## ordered CdSe0.2S0.4Te0.4 [Cm, #8]
TPSS results
conduction-band effective mass: 0.08 mₑ

## In3Ga3As4Sb2 [Pm], neutral In vacancy (site 3 of 3), 24-atom cell, from the pure elements
DFT (r2SCAN) results
remark: doubtful
energy of formation: 2.4 eV

## BrClTh [P2_1/m, #11], two-dimensional (2D) nanosheet, 1 layer
r2SCAN+D3(BJ) results
mean distance to the closest neighbouring atom: 2.938 angstrom
out-of-plane distance between the outermost atoms: 4.354 angstrom
lattice parameter a: 3.629 angstrom
unit cell dimension b: 6.297 angstrom

## BaLa2O2 [I4/mmm], (101) surface, 12.2 Å film
MACE-MPA-0 (machine-learned potential) results
γ_surf: 0.4 J m-2